Computed values

PBE run on In2Ga5As7 (Cm, monoclinic), Cm chemical order, 33% hetero-pairs finished: density = 5.135 g/cm³, mean distance to the nearest neighbour = 2.520 Å, lattice constant a = 13.78 Å, lattice constant b = 4.155 Å, lattice constant c = 12.52 Å, β of the conventional cell = 95.82 °